Compound	Space group	Case	Functional	Remark	Result	expt.
triclinic Sb4As2S3Se6	P-1	-	r²SCAN+D3(BJ)	-	E_form -0.24 eV atom⁻¹	-
Sn2GeSi9	P1	Al substituting for Sn (next to 2 Ge and 2 Si), 1 in 4	r2SCAN meta-GGA	doubtful	ΔE_sub -0.05 eV	-
cubic Cs3IrH6	Fm-3m	-	SevenNet-l3i5+D3(BJ) (machine-learned potential)	-	polycrystalline longitudinal elastic wave velocity vl 2.734 km s⁻¹; S-wave velocity of the polycrystalline material 1.140 km s⁻¹; ΘD (elastic) 146.1 K	-
tetragonal WPt5Zn4	P4/mmm	-	PET-OMAD-S (machine-learned potential)	-	cell volume per atom 14.2 Å³ per atom	-
rhombohedral magnesium telluride	R-3m	2D form, 3-layer	HSE06+D3	-	theoretical Eg^dir 3.383 eV	bulk MgTe (zincblende, F-43m): band gap = 3.4 eV (direct, low temperature)
(100) tetragonal BaSn2Ge2 surface	I4/mmm	9.8 Å thick film	HSE06 hybrid DFT	-	work function φ 3.49 eV	-
rhombohedral La4Cs4Se3STe4	R3m	-	SG4	-	cell volume per atom 37.6 Å³ per atom	-
tetragonal Sr2Sc2Bi2S	I4/mmm	neutral point defect V_{Sc}, 35-atom host supercell, chemical potentials taken from the elemental phases	PET-OMat-S (machine-learned potential)	-	E_form -0.03 eV	-
tetragonal Y2AgZn3Ga4	P-4m2	point defect In_{Zn} (4-fold site), 1-in-12 replacement	r2SCAN meta-GGA	-	ΔE_sub 0.01 eV	-
(010) monoclinic BaCaZn surface	C2/m	4.4 Å thick film	PET-OMAD-S (machine-learned potential)	-	surface formation energy 0.40 J m⁻²	-
(100) tetragonal Ca6ZnAl surface	I4/mmm	10.5 Å thick film	r²SCAN+rVV10	-	work function φ 3.01 eV	-
monoclinic ScBi4SbTe9	Cm	point defect Pb_{Bi} (site 3 of 4), 1-in-12 replacement	PET-MAD-S 1.6 (machine-learned potential)	doubtful: it includes the strain energy of another functional's geometry	ΔE_sub -0.24 eV	-
monoclinic CoRhAs2S2	P2_1	-	revTPSS	-	photon energy at which the absorption coefficient reaches 10 μm⁻¹ 1.460 eV; R at 589 nm 52.27 %; n at 589 nm 5.183; k at 589 nm 2.283; n at 193 nm 1.314; k at 193 nm 2.037	-
Pd3Se	I-4	(110) surface, 14.3 Å film	TM	-	density of states within about 0.2 eV of the Fermi energy 0.504 states/eV per atom	-
ZnSnO3	Pnc2	-	r2SCAN meta-GGA	-	cell volume per atom 11.0 Å³ per atom	-
CoSb2O3Br2	P-1	-	rVV10	not the ground state; doubtful	effective mass of electrons 3.35 m0	-
(001) tetragonal CaAg4P2 surface	P4_2/mnm	10.2 Å thick film	HSE06 hybrid DFT	-	work function φ 4.64 eV	-
SnGe5	P21/m	-	rev-vdW-DF2	-	density of states within about 0.4 eV of the Fermi energy 0.081 states/eV per atom	-
(10-10) rhombohedral Sc4AgIn2Ga surface	R-3m	5.6 Å thick film	WC	-	work function φ 3.30 eV	-
tetragonal CaLaZn	I4mm	neutral point defect La_{Ca}, supercell size: 27 atoms	r2SCAN meta-GGA	-	average outward displacement of the defect's nearest neighbors 0.129 Å; maximum host-atom displacement Δr_max 0.170 Å	-
NiNb2S4Se2	C2/m	sheet, 2 layers	SG4	-	work function φ 5.28 eV	-
AgCu3In	P-1	neutral Cu-on-In antisite, 30-atom cell, from the pure elements	HSE06 hybrid DFT	doubtful: it includes the strain energy of another functional's geometry	E_form 0.15 eV	-
H2P2ZrO6	-	point defect F_{O} in a sheet, 1-in-18 replacement	r2SCAN meta-GGA	-	total magnetic moment per cell 1 Bohr magnetons; largest single-site spin moment (m_max) 0.399 Bohr magnetons	-
wollastonite-type calcium metagermanate	-	-	BEEF-vdW	-	theoretical widest gap in the density of states around EF 3.860 eV; theoretical energy gap between occupied and unoccupied states 3.860 eV	-